Computed values

crystal; case; theory; remark; quadrupole coupling C_Q of ¹⁷O [MHz]
amorphous InGaZnO4 of low density (5.24 g/cm³); "O atom (bonded to 2 In and 2 Ga; 2.97 Å from the defect) at an O vacancy holding one H (charge +1; as H on metal; the missing O was bonded to 2 Ga and 1 Zn; nearest metals Ga at 1.9 Å, Zn at 2.7 Å, Ga at 3.1 Å, Zn at 3.2 Å and Ga at 3.3 Å)"; HSE06 on r2SCAN geometries; "such values missed their lab check; a learned potential made the glass"; 2.68